Calculated properties

a free-standing (111) film of 8 cation layers cut from monoclinic (P21/c) Hf0.5Zr0.5O2, Hf and Zr in alternate planes, with 4 H2O taken up on each face per 49 Å² cell; one-shot HSE06 on r2SCAN+rVV10 orbitals and geometries (remark: the same calculation in r2SCAN+rVV10 missed its lab check); surface energy σ (mean of both faces, relative to the crystal and free H2O at 0 K) -0.07 J m-2; ΔE per adsorbed H2O with respect to the clean film (negative when adsorption is favored) -1.041 eV
bare W(110), isopropoxodimethylaluminium adsorbed on a full inhibitor layer of acetylacetone (enol) (bound by Hacac → C5H7O2* + ½ H2; 2.7 per nm²), 1.48 nm² cell; transition-state theory on r2SCAN+rVV10 (remark: not checked against measurements; with estimated vibrations); activation energy of non-dissociative desorption at 250 °C (Arrhenius) 0.48 eV; log₁₀ of the Arrhenius prefactor for desorption of the intact molecule, in s⁻¹, at 250 °C 17.6; log10 k_des (k_des in s⁻¹) for desorption of the intact molecule at 150 °C 11.8; log10 k_des (k_des in s⁻¹) for desorption of the intact molecule at 250 °C 12.9
alpha-Al2O3 [R-3c], Mg on Al's site next to interstitial H, charge +2, C1 symmetry, local vibrational mode: the 2nd highest of 3, a bend or wag of H across its bond to O; RPBE at r2SCAN's lattice; harmonic frequency ω 1248 1/cm
bare Ge(100), with buckled dimers (p(2×2)), C atom (in C3H9Si; bonded to 3 H and Si; one of 3 alike) of the adsorbed product of the step SiMe3(NMe2) → SiMe3* + NMe2*, coverage 0.78 per nm²; r2SCAN ΔSCF on r2SCAN+rVV10 geometries (remark: its lab check passed, but had no case like this; the product may have lower forms); C 1s core ionization energy (relative to the vacuum level of the surface with no adsorbate, calibrated using one experimental peak) 288.77 eV
a-HfO2 with a surface OH coverage of 6.7 per nm², reaction C6H6N* + H2 → aniline + H* at a full inhibitor layer of aniline (bound by aniline + OH* → C6H6N* + H2O; 4.2 per nm²), 1.19 nm² cell; rev-vdW-DF2//r2SCAN+rVV10 (remark: r2SCAN+rVV10 missed its lab check on layers' densities and losses; one patch of a glass that a learned potential made); reaction energy before product desorption, relative to the separated reactants 0.90 eV; reaction energy to the fully separated products, referenced to the separated reactants 1.39 eV; byproduct desorption energy, E_des 0.49 eV
wurtzite AlN [P63mc], B on Al's site, charge +1, spin 1/2, about Cs symmetry, nucleus: Al with 4 N at 1.87 to 1.90 Å, 1.9 Å from the atom with the most spin; PBEsol on HSE06 geometries; ²⁷Al CQ 4.77 MHz; Voronoi spin population of the atom 0.003 electrons
gas-phase dissociative electron attachment e⁻ + Hf(EtCp)(NMe2)2 → Hf(EtCp)(NMe2)⁻ + NMe2; PBE0-D3(BJ)//ωB97X-D3(BJ) (remark: not checked against measurements); thermodynamic threshold energy at 0 K 3.62 eV
InGaZnO4 in the R3m structure with 11.1% Ge occupancy of the Ga positions (dopant density 1.4×10²¹ cm⁻³), crystal with Ga and Zn in separate layers, periodic array of neutral dopants, at the undoped r2SCAN lattice, no spin-orbit coupling; TASK on r2SCAN geometries (remark: the same calculation in HSE06 missed its lab check); computed bandgap shift upon doping, measured between the host-like band edges -0.126 eV
ruthenium [No. 194], Ru vacancy at the (10-11) coherent twin boundary; PBEsol on r2SCAN geometries (remark: not checked against measurements); E_seg at the tighter in-plane site of the fault, negative for binding -0.772 eV
non-crystalline In–Ga–Zn oxide with [In]:[Ga]:[Zn] = 1:3:2, O atom (bonded to 2 In and 1 Zn; to 2 In and 2 Zn without the defect; 3.47 Å from the defect) at interstitial H (charge -1; as a hydroxyl; nearest metals Ga at 2.4 Å, Zn at 2.5 Å, Zn at 2.5 Å, Zn at 2.7 Å and Ga at 2.7 Å); HSE06 on r2SCAN geometries (remark: such values missed their lab check; a learned potential made the glass; metals trap two of the electrons, and in HSE06 such forms are almost never as stable as charge +1; includes a lasting rearrangement of the glass); ¹⁷O C_Q 4.21 MHz
gaseous BMe2(OAc), name: (acetato)dimethylborane; binary-encounter-Bethe (BEB) theory on Hartree-Fock orbitals with an ωB97M-V threshold (remark: not checked against measurements); maximum total ionisation cross section by electron impact 14.0 Å²; electron impact energy at maximum σ_ion 84 eV
monoclinic gallium oxide, Ni dopant on a Ga site, charge -1, spin 1, on the Ga site with 6 O at a mean 2.00 Å, about Cs symmetry, nucleus: Ga with 6 O at 1.95 to 2.09 Å, 3.06 Å from the atom with the most spin, mean of 2 alike; PBEsol on HSE06 geometries (remark: the isotropic part lacks core polarization); isotropic hyperfine parameter a(⁶⁹Ga) -10.3 MHz; ⁶⁹Ga anisotropic hyperfine parameter b (A∥ = a + 2b) 0.43 MHz
amorphous indium-gallium oxide (1:5 In:Ga), O atom (bonded to 2 In and 2 Ga; 2.69 Å from the defect) at interstitial H (charge -1; as H on metal; nearest metals Ga at 1.7 Å, In at 2.3 Å, Ga at 2.5 Å, In at 2.8 Å and In at 3.1 Å); DFT (r2SCAN) (remark: not checked against measurements; a learned potential made the glass; usually not the lowest form at this charge; without the cell's charged background, about 0.2 eV higher per unit of positive charge; with the core hole its sign may differ); O 1s XPS binding energy shift (initial-state approximation) referenced to the mean of all O sites in the defect-free film -0.15 eV; initial-state contribution to the O 1s binding energy shift, referenced to the same atom with no defect present -0.33 eV
a-SiO2 at a surface coverage of 4.1 OH/nm², reaction O-H* + SiH2(NHtBu)2 → O-SiH(NHtBu)2* + H2 (first ligand exchange), 1.45 nm² cell; RPBE//r2SCAN+rVV10 (remark: r2SCAN+rVV10 missed its lab check on barriers; one patch of a glass that a learned potential made); transition-state energy above the adsorbed reactants 1.73 eV; energy of the transition state with respect to the infinitely separated reactants 1.91 eV; reverse barrier height measured from the adsorbed product state 2.52 eV; largest energy rise from any state to any later state along the reaction coordinate, including product desorption 1.91 eV
BaTiO3 (perovskite, 8 f.u. cell, 7 Zr in place of Ti), one quasi-random cell, stress-free, space group P1, pseudocubic axes a ≤ b ≤ c; r2SCAN+rVV10 (remark: this method missed its lab check; functionals disagree on whether it's polar; the cell is polar, so this may be a frozen ferroelectric's response; its symmetry isn't settled); frequency of the soft mode polarized along a 67 1/cm; polar soft-mode frequency ωSM along b 65 1/cm; wavenumber of the soft transverse optical phonon polarised along c 65 1/cm; soft-mode fraction of the ionic dielectric constant along a 0.56; ratio of the soft-mode dielectric strength to the ionic permittivity along b 0.33; relative weight of the soft mode in the phonon part of the permittivity (E ∥ c) 0.56
O-loss channel forming Re(NH2)⁻ in DEA to gaseous ReO(NH2); r2SCAN-D4//ωB97X-D3(BJ) (remark: not checked against measurements; a structure keeps a stray imaginary mode); thermodynamic threshold energy at 0 K 6.54 eV